aktashite (Cu6Hg3As4S12) (-3% [0001] uniaxial strain) was studied in PBEsol, where its strain averaged over the two transverse directions equals 0.859 %.
Within PBEsol, InGaPSb (space group R3m) (+1.5% uniaxial strain along [11-20]) is found to have a strain averaged over the two transverse directions of -0.478 %.
Within PBEsol, LaYAl2O6 (lanthanum yttrium aluminum oxide) (space group #121) (+1.2% [110] uniaxial strain) is found to have a strain averaged over the two transverse directions of -0.310 %.
Within PBE, ZrTiGe2 (zirconium titanium germanide) (space group #166) (+0.8% [0001] uniaxial strain) is found to have a strain averaged over the two transverse directions of -0.337 %.
Within PBEsol, InScZnO4 (indium scandium zinc oxide) (space group #160) (-3% [1-100] uniaxial strain) is found to have a strain averaged over the two transverse directions of 1.179 %.
Within r2SCAN, Nb2MoO6 (niobium molybdenum oxide) (space group #136) (-0.75% [001] uniaxial strain) is found to have a strain averaged over the two transverse directions of 0.226 %.
Within PBEsol, Rb2PtCl4 (space group P4/mmm) (+1% uniaxial strain along [110]) is found to have a strain averaged over the two transverse directions of -0.418 %.
the Hf-Mn-Sn compound HfMn6Sn6 (space group #191) (-1.5% [0001] uniaxial strain) was studied in PBEsol, where its strain averaged over the two transverse directions equals 0.285 %.
Within PBE, RuRhCo8 (space group P3m1) (-1% uniaxial strain along [11-20]) is found to have a strain averaged over the two transverse directions of 0.281 %.
ZrSnS3Se (space group #156) (+0.75% [1-100] uniaxial strain) was studied in PBE+D3(BJ), where its strain averaged over the two transverse directions equals -0.172 %.
CsTlTiF6 (cesium thallium titanium fluoride) (space group #156) (-3% [11-20] uniaxial strain) was studied in PBEsol, where its strain averaged over the two transverse directions equals 1.341 %.
Ba2Ru2N3F3 (space group Fmm2) (+1.6% uniaxial strain along [100]) was studied in PBE, where its strain averaged over the two transverse directions equals -0.682 %.
Within PBE+D3(BJ), Mo2S3Te (space group #156) (-0.75% [0001] uniaxial strain) is found to have a strain averaged over the two transverse directions of 0.042 %.
alpha-quartz GeO2 (space group #152) (+1.5% [11-20] uniaxial strain) was studied in PBE, where its strain averaged over the two transverse directions equals -0.327 %.
Ni2Zn2SbAs (space group #99) (-0.5% [001] uniaxial strain) was studied in PBEsol, where its strain averaged over the two transverse directions equals 0.170 %.
Within r2SCAN, glaserite-type K3NaSe2O8 (-3% [1-100] uniaxial strain) is found to have a strain averaged over the two transverse directions of 0.741 %.